Simulation summary

According to MACE-MPA-0 (machine-learned potential), a neutral missing Fe atom (V_Fe) (site 4 of 4) in MgTa₃Fe₈ in P3m1 (36-atom host supercell, chemical potentials taken from the elemental phases) has a formation energy E_f of 2.23 eV.

At the HSE06+D3 level, a sheet of ZrSnS₄ in Cm (4-layer slab) shows a theoretical minimum direct energy gap of 1.768 eV.

At the TASK level, the (010) surface of InAlBP3 in Imm2 (7.4 Å film) shows an electron affinity of 4.63 eV.

At the PBEsol level, Hf substituting for Zr in Zr2FeAl3 in R-3m (1 in 8) shows a N(E) within ~0.4 eV of EF of 0.938 states/eV per atom, a near-EF spin polarization of -8.30 %, a total spin moment per cell of 6.066 Bohr magnetons and a max. atomic spin moment ms of 1.767 Bohr magnetons.

According to r2SCAN+rVV10, a substitutional Co impurity at the Cu site (Co_Cu) in delafossite YCuO₂ in R-3m (site fraction 1/7) has a substitutional energy of 0.26 eV.

According to PBEsol, Zn₃TaNb₂F₁₈ in Immm (remark: doubtful: the average over energy may be far from the value at the Fermi level itself, and can even change the other way) has a N(E) within ~0.4 eV of EF of 1.012 states/eV per atom.

According to r2SCAN, P substituting for O (3-fold site) in PrC3O6H3 in R3m (1 in 12) has a total spin moment per cell of 5 Bohr magnetons and a max. atomic spin moment ms of 1.877 Bohr magnetons.

At the r2SCAN+rVV10 level, a neutral missing Cl atom (V_Cl) (site 2 of 3) in WCl₄ in C2/m (cell size N_atoms = 40) shows a theoretical width of the largest electronic gap close to EF of 0.286 eV and a theoretical highest occupied to lowest unoccupied eigenvalue gap of 0.070 eV.

According to HSE06, Ir2Ni5Ga in Fmmm (remark: doubtful: it includes the strain energy of another functional's geometry) has an E_form of 0.00 eV atom⁻¹.

At the HSE06 level, the (001) facet of ZrCuSi in Pnma (slab thickness = 7.2 Å) shows a N(E) within ~0.2 eV of EF of 0.517 states/eV per atom.

At the r2SCAN+SOC level, a substitutional Sb impurity at the Sn site (Sb_Sn) (site 1 of 4) in SnGe in R3m (site fraction 1/16) shows a N(E) within ~0.4 eV of EF of 0.148 states/eV per atom.

According to r2SCAN+rVV10, the (10-10) facet of ScPtNiGa in P6₃mc (slab thickness = 7.2 Å) has a N(E) within ~0.2 eV of EF of 0.543 states/eV per atom.

According to PBEsol, a neutral missing Ti atom (V_Ti) in TiPd₃ in I4/mmm (32-site supercell, μ_Pd at the Pd-rich limit) has a formation energy E_f of 1.53 eV.

According to HISS+SOC, the (010) facet of ScPtGa in Pnma (slab thickness = 8.7 Å) has a N(E) within ~0.2 eV of EF of 0.385 states/eV per atom.

At the WC level, Cs₃RbTeSSe₄ in Cm (remark: doubtful: it includes the strain energy of another functional's geometry) shows an enthalpy of mixing ΔH_mix from the Cm end members Rb₄TeSSe₄ and Cs₄TeSSe₄ of 6.199 meV/atom.

At the r2SCAN+D3(BJ)+SOC level, TaNb₂VS₁₀ in Pm shows a V/N of 26.9 Å3/atom.